Calculated properties

## AuPd2Zn in P4/mmm
optB88-vdW results
density of states within about 0.2 eV of the Fermi level: 0.414 states/eV per atom

## As2O2Te in I4/mmm
HSE06 results
lowest optical phonon at the zone centre (negative if imaginary): -263.4 cm⁻¹

## Mg3Pb4S7 in R-3m, +2.25% uniaxial strain along [0001]
r2SCAN results
lowest optical phonon at the zone centre (negative if imaginary): 29.34 cm⁻¹

## ordered YTe0.5Se0.5 in R3m, +1.5% uniaxial strain along [11-20]
r²SCAN+SOC results
density of states within about 0.2 eV of the Fermi level: 0.174 states/eV per atom